NbNi₇ (space group P6̄m2, No. 187), Cu_{Ni} (site 3 of 3), sublattice concentration 1/21
functional: DFT (PBEsol)
ΔE_sub: 0.26 eV

Au₅Zn₂ (space group C2/c, No. 15)
functional: r²SCAN+SOC
remark: doubtful: it includes the strain energy of another functional's geometry
formation energy: -0.15 eV atom⁻¹